Computed values

Ba<sub>2</sub>AuBi<sub>2</sub> intermetallic (Ibam) by r²SCAN -> density 7.57 g/cc, energy relative to the most stable decomposition products 122 meV per atom, atomisation energy per atom 3.29 eV/atom, total density of states (TDOS) at E<sub>F</sub> 0.52 per eV per atom
GdZr<sub>2</sub>B<sub>6</sub> (gadolinium zirconium boride) (P6/mmm) by r²SCAN -> density 6.82 g/cc, atomisation energy per atom 6.73 eV/atom, total density of states (TDOS) at E<sub>F</sub> 0.16 per eV per atom
SrTa<sub>2</sub>O<sub>6</sub> (strontium metatantalate) (P-31m) by r²SCAN -> density 6.98 g/cc, energy relative to the most stable decomposition products 36 meV per atom, atomisation energy per atom 7.12 eV/atom
MgBe<sub>3</sub>SiC<sub>3</sub> (P2<sub>1</sub>/m) by r²SCAN -> density 2.83 g/cc, energy relative to the most stable decomposition products 44 meV per atom, atomisation energy per atom 5.27 eV/atom